1. silicon, Ti interstitial defect, charge +2, spin 1, about C3v symmetry, nucleus: Si with 4 Si at 2.36 to 2.47 Å and 1 Ti at 2.74 Å, 2.74 Å from the atom with the most spin, mean of 3 alike: HSE06 (remark: the isotropic part lacks core polarization) ²⁹Si isotropic hyperfine coupling constant 5.09 MHz, anisotropic ²⁹Si hyperfine constant b (A∥ = a + 2b) -1.46 MHz
2. beta-silicon nitride, complex of P incorporated on the Si sublattice and P incorporated on the Si sublattice, charge +1, spin 1/2, about C1 symmetry, nucleus: Si with 4 N at 1.73 to 1.76 Å, 2.94 Å from the atom with the most spin: PBEsol on HSE06 geometries (remark: this charge is never the stable one; the isotropic part lacks core polarization) ²⁹Si isotropic hyperfine coupling constant -25.3 MHz, anisotropic ²⁹Si hyperfine constant b (A∥ = a + 2b) -0.84 MHz
3. α-quartz SiO2 (P3221), Al on Si's site next to interstitial F, charge +1, spin 1/2, about C1 symmetry, nucleus: Si with 4 O at 1.60 to 1.62 Å, 3.63 Å from the atom with the most spin: HSE06 (remark: a lower, rearranged state exists; HSE06, which gave the structure, may spread the hole too far; the isotropic part lacks core polarization) ²⁹Si isotropic hyperfine coupling constant 11.2 MHz, anisotropic ²⁹Si hyperfine constant b (A∥ = a + 2b) -0.49 MHz
4. 4H-silicon carbide, C self-interstitial, 4H polytype, charge 0, spin 1, about Cs symmetry, nucleus: Si with 4 C at 1.78 to 1.89 Å, 2.64 Å from the atom with the most spin: DD-PBE0 on HSE06 geometries (remark: the isotropic part lacks core polarization) ²⁹Si isotropic hyperfine coupling constant -53.3 MHz, anisotropic ²⁹Si hyperfine constant b (A∥ = a + 2b) -4.82 MHz
5. zinc-blende SiGe (F-43m), vacancy of Si next to interstitial H, an ordered alloy, charge -1, spin 1, about C3v symmetry, nucleus: Si with 4 Ge at 2.40 Å, 2.4 Å from the atom with the most spin, mean of 3 alike: r2SCAN on HSE06 geometries (remark: the isotropic part lacks core polarization) ²⁹Si isotropic hyperfine coupling constant -1.78 MHz, anisotropic ²⁹Si hyperfine constant b (A∥ = a + 2b) -0.94 MHz
6. Si2N2O (Cmc21), Zn on Si's site, charge -1, spin 1/2, about C1 symmetry, nucleus: Si with 1 O at 1.62 Å and 3 N at 1.71 to 1.73 Å, 1.73 Å from the atom with the most spin, the lower in isotropic coupling's size of 2 such: HSE06 (remark: the isotropic part lacks core polarization) ²⁹Si isotropic hyperfine coupling constant 27.7 MHz, anisotropic ²⁹Si hyperfine constant b (A∥ = a + 2b) 0.32 MHz
7. hafnium silicate (#141), vacancy on the Hf sublattice, charge +2, spin 1, about C2 symmetry, nucleus: Si with 4 O at 1.60 to 1.70 Å, 1.7 Å from the atom with the most spin, mean of 2 alike: PBEsol on HSE06 geometries (remark: the state is in doubt; the isotropic part lacks core polarization) ²⁹Si isotropic hyperfine coupling constant 14.2 MHz, anisotropic ²⁹Si hyperfine constant b (A∥ = a + 2b) -0.41 MHz